We ran r2SCAN+rVV10 on Ag<sub>2</sub>HgZn<sub>2</sub> in R-3m, rhombohedral and found that its shear elastic modulus is 25 GPa and its E is 70 GPa.
When MgScAlTiO<sub>6</sub> in R3, rhombohedral is calculated with DFT (r2SCAN), the shear elastic modulus is 101 GPa and the E is 259 GPa.
We ran r2SCAN+rVV10 on Tl<sub>2</sub>Hg<sub>2</sub>ZnS<sub>4</sub> in Pbcn, orthorhombic and found that its shear elastic modulus is 11 GPa and its E is 29 GPa.
We ran r2SCAN+U on Co2Mn5O8 in P21 and found that its shear elastic modulus is 22 GPa and its E is 61 GPa.
We ran DFT (r2SCAN) on Fe<sub>5</sub>Ni<sub>4</sub>Si<sub>18</sub> in I4/mmm, tetragonal and found that its shear elastic modulus is 67 GPa and its E is 179 GPa.
When Zr<sub>3</sub>TaC<sub>4</sub> in Pm-3m, cubic is calculated with DFT (r2SCAN), the shear elastic modulus is 197 GPa and the E is 471 GPa.
We ran r2SCAN+D4 on MgHfTe<sub>2</sub>Br<sub>2</sub> in P-3m1, trigonal and found that its shear elastic modulus is 13 GPa and its E is 32 GPa.
When MgAs4 in P41212 is calculated with r2SCAN+rVV10, the shear elastic modulus is 31 GPa and the E is 78 GPa.
When Y2Si7O2 in R-3m is calculated with DFT (PBEsol), the shear elastic modulus is 60 GPa and the E is 150 GPa.
When (NO)(PF<sub>6</sub>) (nitrosyl hexafluorophosphate) in Pa-3, cubic is calculated with r2SCAN+rVV10, the shear elastic modulus is 12 GPa and the E is 33 GPa.
When Ta<sub>2</sub>Ru<sub>4</sub>CdSn in P4/mmm, tetragonal is calculated with r2SCAN+rVV10, the shear elastic modulus is 123 GPa and the E is 317 GPa.
When MgInGa<sub>2</sub> in P4/mmm, tetragonal is calculated with DFT (r2SCAN), the shear elastic modulus is 14 GPa and the E is 38 GPa.